| crystal | space group | system | method | result |
|---|---|---|---|---|
| Rh3Ti2Y | P4/mmm | lattice fixed to that of YHf2Rh3 | hybrid DFT (HSE06) | density of states within about 0.2 eV of the Fermi level 0.483 states/eV per atom |
| PdNO2Br6 | Cmmm | pressure: 1.5 GPa | HSE06+D3(BJ) | density of states within about 0.2 eV of the Fermi level 0.395 states/eV per atom |
| LaLuNiCu | Amm2 | - | v2-sregTM | density of states within about 0.2 eV of the Fermi level 0.798 states/eV per atom; mean Fermi velocity 3.239 10⁵ m/s |
| dimolybdenum nitride (Mo2N) | P-31m | - | DFT (LDA) | density of states within about 0.2 eV of the Fermi level 0.658 states/eV per atom |
| W2VNb | P4/mmm | - | DFT-PBEsol | density of states within about 0.2 eV of the Fermi level 0.707 states/eV per atom; mean Fermi velocity 6.211 10⁵ m/s; shear modulus (Hill average) 74.97 GPa; Young's modulus (Hill average) 204.7 GPa; elastic constant C11 392.8 GPa; elastic constant C12 180.6 GPa |
| Sn3IrCa | I4mm | - | rev-vdW-DF2 | density of states within about 0.2 eV of the Fermi level 0.367 states/eV per atom |
| Pt3Ir5 | P4/mmm | pressure: 5 GPa | DFT (r2SCAN) | density of states within about 0.2 eV of the Fermi level 1.190 states/eV per atom |
| InCuAg | I4mm | -4.5% (100) biaxial strain | DFT-PBEsol | density of states within about 0.2 eV of the Fermi level 0.278 states/eV per atom; mean Fermi velocity 11.41 10⁵ m/s; energy relative to the unstrained cell 8.500 meV/atom; mean in-plane stress, positive in tension -1.614 GPa |
| HfV3N2 | Amm2 | on the lattice of HfZr3N2 | DFT-PBEsol | density of states within about 0.2 eV of the Fermi level 1.055 states/eV per atom; spin polarisation near the Fermi level 3.66 %; largest spin moment on one atom 0.935 μB |
| CoAlGe | P4/nmm | +2% biaxial strain in the (110) plane | r2SCAN+SOC | density of states within about 0.2 eV of the Fermi level 0.338 states/eV per atom; largest spin moment on one atom 0.665 μB; largest orbital moment on one atom, in size 0.026 μB |
| CoRh2Mo3 | P-6m2 | pressure: 2 GPa | mBEEF | density of states within about 0.2 eV of the Fermi level 0.933 states/eV per atom; spin polarisation near the Fermi level -6.91 %; largest spin moment on one atom 1.112 μB |
| PtTeSe | Pmn21 | - | SG4 | density of states within about 0.2 eV of the Fermi level 0.579 states/eV per atom |
| IrCaP | P-6m2 | - | hybrid DFT (HSE06) | density of states within about 0.2 eV of the Fermi level 0.510 states/eV per atom; mean Fermi velocity 6.106 10⁵ m/s |
| NiRu2Mo | P4/mmm | - | WC | density of states within about 0.2 eV of the Fermi level 0.694 states/eV per atom; mean Fermi velocity 4.459 10⁵ m/s |
| CuCo3Ti4 | Pmmm | - | PBEsol+SOC | density of states within about 0.2 eV of the Fermi level 1.090 states/eV per atom; largest orbital moment on one atom, in size 0.029 μB |
| NbHfSi | Ima2 | - | DFT (r2SCAN) | density of states within about 0.2 eV of the Fermi level 0.548 states/eV per atom; Drude plasma energy (mean over directions) 3.832 eV; resistivity times mean free path, ρλ (mean over directions) 14.38 10⁻¹⁶ Ω m² |
| TiPd2Zn3 | P4mm | - | DFT (r2SCAN) | density of states within about 0.2 eV of the Fermi level 0.440 states/eV per atom; spin polarisation near the Fermi level -0.75 %; largest spin moment on one atom 0.537 μB |
| ScPd2Ga2 | P-3m1 | - | DFT (r2SCAN) | density of states within about 0.2 eV of the Fermi level 0.304 states/eV per atom; Drude plasma energy (mean over directions) 5.008 eV; Drude plasma energy (in the basal plane) 4.168 eV; Drude plasma energy (along c) 6.363 eV; resistivity times mean free path, ρλ (mean over directions) 15.33 10⁻¹⁶ Ω m²; resistivity times mean free path, ρλ (in the basal plane) 22.33 10⁻¹⁶ Ω m² |
| PtMo2Nb | P4/mmm | - | PBEsol+SOC | density of states within about 0.2 eV of the Fermi level 1.030 states/eV per atom; mean Fermi velocity 4.779 10⁵ m/s |
| rutile VO2 | P42/mnm | - | DFT (r2SCAN) | density of states within about 0.2 eV of the Fermi level 0.454 states/eV per atom; spin polarisation near the Fermi level 100 %; largest spin moment on one atom 0.960 μB |
| ScCd2Ge | P4/mmm | - | hybrid DFT (HSE06) | density of states within about 0.2 eV of the Fermi level 0.323 states/eV per atom; shear modulus (Hill average) 33.93 GPa; Young's modulus (Hill average) 87.87 GPa; elastic constant C11 127.6 GPa; elastic constant C12 67.93 GPa; elastic constant C13 46.27 GPa |
| TiHfSi | P4/nmm | under uniaxial strain of +1.6% in the [110] direction | hybrid DFT (HSE06) | density of states within about 0.2 eV of the Fermi level 0.583 states/eV per atom; energy relative to the unstrained cell 2.592 meV/atom; uniaxial stress, positive in tension 3.152 GPa |
| GaZn2PtBa | I4mm | - | DFT-PBEsol | density of states within about 0.2 eV of the Fermi level 0.505 states/eV per atom; Drude plasma energy (mean over directions) 4.045 eV; Drude plasma energy (in the basal plane) 4.190 eV; Drude plasma energy (along c) 3.740 eV; resistivity times mean free path, ρλ (mean over directions) 17.90 10⁻¹⁶ Ω m²; resistivity times mean free path, ρλ (in the basal plane) 16.18 10⁻¹⁶ Ω m² |
| ScRhPdCd | F-43m | on the lattice of ScRhNiCd | hybrid DFT (HSE06) | density of states within about 0.2 eV of the Fermi level 0.437 states/eV per atom; mean Fermi velocity 4.506 10⁵ m/s |